WMo3Te8 [Pmm2] / rVV10 / calculated band gap 0.72 eV
defect chalcopyrite Ga2CdSe4, ε_biax = -1.5% in the (001) plane / revTPSS / calculated band gap 1.49 eV [expt.: unstrained Ga2CdSe4 (defect chalcopyrite, I-4): band gap = 2.43 eV (298 K)]
VMg4N4 [P-43m], ε_biax = +2.4% in the (110) plane / LAK / calculated band gap 0.00 eV
LiCH3Se3 [Pna21] / HSE06@PBE / calculated band gap 2.98 eV
W3MoSe8, freestanding sheet / HSEsol / calculated band gap 2.09 eV
MnCdSe2 [Pm], ε_biax = +3% in the (100) plane / mBJ / calculated band gap 2.12 eV
CaMgAsI [Pmm2], +3% biaxial strain in the (001) plane / AM05 / calculated band gap 1.07 eV
Al2GaSb2As [Cm] / LDA / calculated band gap 0.25 eV
Tl2InSbS4 [P-42m] / PBE0 / calculated band gap 2.36 eV
TiMoHf [Pnma], at 10 GPa / r2SCAN+D3(BJ) / calculated band gap 0.00 eV
SnSi7C8 [Pm], [010], [100] shear strain component = +1.5% / HSE06@PBE / calculated band gap 2.41 eV
thortveitite-type Mg2As2O7 [C2/m], -1% uniaxial strain along [100] / HSE06@PBE / calculated band gap 4.94 eV
TiTa5C6 [C2/m] / PBEsol / calculated band gap 0.00 eV
Al2Ge4O11 [P-1], +1% [010] uniaxial strain, lateral dimensions fixed / rev-vdW-DF2 / calculated band gap 2.07 eV
CdSnCs2Cl6 [P4/mmm] / r2SCAN+D3(BJ) / calculated band gap 0.41 eV
AgNa3H4O4 [Cm], uniaxially strained by -0.75% along [010] / PBE / calculated band gap 1.14 eV